NiMo (Pm-3m, No. 221), on the lattice of NiFe by r2SCAN meta-GGA -> mean density of states in a window of roughly ±0.2 eV centred on EF 1.233 states/eV per atom, ⟨vF⟩ 3.994 10⁵ m/s, largest local magnetic moment (spin contribution) 0.003 Bohr magnetons
La2TiFeO6 (R-3, No. 148) by DFT (PBE) -> net magnetic moment μ 0.40 μ_B/atom